{"compound": "ZnBa", "space_group": "P4/mmm", "method": "HSE06", "remark": "doubtful: it includes the strain energy of another functional's geometry", "energy relative to the CsCl-type phase [meV/atom]": 0.14}
{"compound": "rock-salt caesium bromide", "space_group": "Fm3̄m", "method": "RPA@r2SCAN", "energy relative to the CsCl-type phase [meV/atom]": 12.16}